First-principles data

formula  space group  system  method  remark  result
CuBe2GaS4  I-42m  (110)-oriented surface, top layer Be2S2, then CuGaS2, from the bulk band edges  hybrid DFT (HSE06)  -  ionisation energy 6.50 eV
wurtzite GaN  -  defect pair of Zn substituting for Ga and a Ga vacancy (ZnGa–VGa)  hybrid DFT (HSE06)  Zn_Ga–v_Ga(-4) may not be converged; Zn_Ga–v_Ga can rearrange into a lower defect  binding energy (Fermi level at the conduction band minimum, energy cost of separating the pair) -1.45 eV
CaLa2C  P-3m1  (0001)-oriented surface, top layer Ca, then La and, on the other side, top layer La, then C  DFT (r2SCAN)  -  mean specific surface energy 0.50 J/m^2; isotropic part of the mean tensile surface stress 0.4 N/m
K2Ge(IO3)6  R-3  Al on Ge's site  r2SCAN with HSE06 band edges  -  zero-phonon line (ZPL) for electron capture at q = 0 3.66 eV; lattice relaxation energy for electron capture by the 0 charge state 1.46 eV; average phonon energy ⟨ħω⟩ for electron trapping at a defect of charge 0 48 meV; lower-bound Huang-Rhys factor for capture of an electron by the defect with charge 0 30.6; classical barrier for nonradiative electron capture in the 0 charge state 0.83 eV; photoluminescence peak energy for radiative recombination of a conduction-band electron with the defect in charge state 0 2.20 eV
cubic In2O3  -  defect pair of Ge substituting for In and W substituting for In (GeIn–WIn)  hybrid DFT (HSE06)  -  trap level E_t − E_v (4+/2+) 2.48 eV; trap depth E_c − E_t (4+/2+) 0.12 eV
SnVO4  Cmmm  -  r2SCAN+U  -  ΔE_f -2.19 eV/atom
Sr5InGe2  I4/mcm  (101)-oriented surface, top layer half a plane of Sr, then half a plane of In, half a plane of Sr and Ge  DFT (r2SCAN)  -  local magnetic moment of the topmost In atoms 0.41 μ_B
K2AgSbS4  Pnn2  K vacancy (VK), site 2b at 0 0.5 0.34  r2SCAN+rVV10 with HSE06 band edges  further charges may be stable  unpaired-electron count n_unp at a net charge of 0 1; unpaired-electron count n_unp at a net charge of -1 0.00
Ag2SnTeSe2  Cmc21  Eu substituting for Ag (EuAg), in the growth that favours it most  r2SCAN+rVV10 with HSE06 band edges  further charges may be stable  E_f(q = +1, E_F = E_VBM) 0.36 eV
TaSbO4  Pnna  (110)-oriented surface, top layer O, then O, O, Ta and O, from the bulk band edges  hybrid DFT (HSE06)  -  electron affinity (EA) 3.34 eV
cubic BaBiO3  Fm-3m  (211) surface, ending in half a plane of O over BaBiO  DFT (r2SCAN)  -  electron work function 4.34 eV
C20H10F2N2O2  P-1  C vacancy (VC), site 2i at 0.31 0.57 0.87, in equilibrium with the phases into which the crystal would decompose  r2SCAN+rVV10 with HSE06 band edges  -  formation energy (E_F = E_g/2) 0.82 eV
Ba2TiSe4  P21/m  (010)-oriented surface, top layer Se, then Ba2TiSe2, from the bulk band edges  r2SCAN+rVV10  -  ionisation energy 5.86 eV
monoclinic HfO2  -  defect pair of Sr substituting for Hf and an O vacancy (SrHf–VO)  PBE0  -  binding energy ((Sr_{Hf}-V_{O})⁰ from Sr_{Hf}²⁻ + V_{O}²⁺, energy cost of separating the pair) 1.99 eV; binding energy ((Sr_{Hf}-V_{O})¹⁻ from Sr_{Hf}²⁻ + V_{O}¹⁺, energy cost of separating the pair) 1.27 eV; binding energy ((Sr_{Hf}-V_{O})²⁻ from Sr_{Hf}²⁻ + V_{O}⁰, energy cost of separating the pair) 0.35 eV
Lu3Ti4O12  Pnma  -  r2SCAN+U  -  total magnetic moment per atom 0.00 μB per atom
Ag2BeSnS4  I-42m  (001)-oriented surface, top layer half a plane of Ag, then 2 S  DFT (r2SCAN)  -  specific surface energy 0.53 J/m^2
C17H16N2  P-1  N vacancy (VN), site 2i at 0.17 0.87 0.19  DD-RSH-CAM  -  trap level E_t − E_v (1+/0) 1.10 eV; trap depth E_c − E_t (1+/0) 4.24 eV; trap level E_t − E_v (0/1-) 4.28 eV; trap depth E_c − E_t (0/1-) 1.05 eV
CaSnF6  Fm-3m  Sb substituting for Sn (SbSn)  r2SCAN with HSE06 band edges  -  trap level E_t − E_v (1+/0) 5.54 eV; trap depth E_c − E_t (1+/0) 2.56 eV; trap level E_t − E_v (0/1-) 6.25 eV; trap depth E_c − E_t (0/1-) 1.85 eV
TiO2  I41/amd  V migration by the interstitial mechanism, anatase, charge +5  DFT (r2SCAN)  -  3D migration barrier 1.65 eV
Pd8Al21  I41/a  (110) surface, ending in 2 Al (out of 3 Al) over Pd  DFT (r2SCAN)  -  electron work function 4.43 eV
zinc-blende BeS  F-43m  Be vacancy  r2SCAN with HSE06 band edges  -  zero-phonon line (ZPL) for electron capture at q = -1 1.93 eV; lattice relaxation energy for electron capture by the -1 charge state 0.39 eV; average phonon energy ⟨ħω⟩ for electron trapping at a defect of charge -1 68 meV; lower-bound Huang-Rhys factor for capture of an electron by the defect with charge -1 5.7; classical barrier for nonradiative electron capture in the -1 charge state 1.53 eV; photoluminescence peak energy for radiative recombination of a conduction-band electron with the defect in charge state -1 1.54 eV
Ag2InAlSe4  I-4  (110)-oriented surface, top layer AgAlSe2, then Se, from the bulk band edges  r2SCAN+rVV10  -  ionisation energy 5.88 eV
kyanite (Al2SiO5)  P-1  P substituting for Si (PSi), site 2i at 0.21 0.7 0.07  r2SCAN with HSE06 band edges  -  0–0 transition energy for hole capture starting from charge state -1 5.73 eV; E_rel (h⁺ capture at q = -1) 3.15 eV; mean energy of the phonons coupled to hole capture by a centre of charge -1 52 meV; lower bound to the Huang-Rhys S factor for hole capture at a centre in charge state -1 60.5; classical hole capture barrier (q = -1) 0.53 eV; free-to-bound emission peak (radiative hole capture, initial q = -1) 2.58 eV
YO  P-3m1  -  r2SCAN+rVV10  -  monolayer strain on release from the crystal 0.8 %; d_interlayer (bulk) 6.25 angstrom; shortest interatomic distance between layers 3.91 angstrom
Cu2In2TeS3  C2  N substituting for Te (NTe)  r2SCAN with HSE06 band edges  -  trap level E_t − E_v (0/1-) 0.04 eV; trap depth E_c − E_t (0/1-) 1.00 eV
β-Si3N4  P63/m  P on Si's site next to Si on N's site  hybrid DFT (HSE06)  P_Si–Si_N(-2) can rearrange into a lower defect; P_Si–Si_N can rearrange into a lower defect  binding energy ((P_{Si}-Si_{N})²⁻ from P_{Si}¹⁻ + Si_{N}¹⁻, energy cost of separating the pair) 3.42 eV
SrGaTaO5  C2/c  Ti substituting for Ta (TiTa)  r2SCAN with HSE06 band edges  -  trap level E_t − E_v (2+/1+) 1.01 eV; trap depth E_c − E_t (2+/1+) 4.21 eV; trap level E_t − E_v (1+/1-) 1.24 eV; trap depth E_c − E_t (1+/1-) 3.98 eV; trap level E_t − E_v (1-/2-) 5.09 eV; trap depth E_c − E_t (1-/2-) 0.13 eV
PuSi  Pnma  (210) surface, ending in Si over Pu  DFT (r2SCAN)  -  specific surface energy 1.16 J/m^2
wurtzite AlN  P63mc  Hf on Al's site next to interstitial H  DFT (r2SCAN)  -  trap level E_t − E_v (2+/0) 1.77 eV; trap level E_t − E_v (0/1-) 4.84 eV
CuGaTe1.5Se0.5  I-42d  random alloy  r2SCAN+rVV10  -  V/N 25.5 Å³ per atom
LiSn2BrCl4  C2/m  -  r2SCAN+rVV10  -  V/N 24.3 Å³ per atom
ordered ZnTe0.8S0.2  Imm2  self-trapped electron  r2SCAN+rVV10  no self-trapped carrier was found  trapping energy E_trap 0.00 eV